First-principles data

HSE06 hybrid DFT run on Zn vacancy with added H near the interface of amorphous Al2O3 on ZnO(11-20), depth in ZnO = 2.3 Å, relative to interface 1 (remark: one site in one model; this method missed its lab check) finished: thermodynamic charge-state transition energy (+2/+1) from the valence band top of ZnO = 0.65 eV, thermodynamic charge-state transition energy (+1/0) from the valence band top of ZnO = 0.98 eV, thermodynamic charge-state transition energy (0/-1) from the valence band top of ZnO = 1.02 eV